Calculated properties

| crystal | space group | system | theory | remark | result |
|---|---|---|---|---|---|
| 4H-PbI2 | P63mc | Cu substituting for Pb, 1 in 8 | PBE+D3 | doubtful: it includes the strain energy of another functional's geometry | energy of substitution 2.70 eV |
| CaMgH4 | P21/m | - | SCAN | - | reciprocal of the direction-averaged inverse hole effective mass 1.010 mₑ |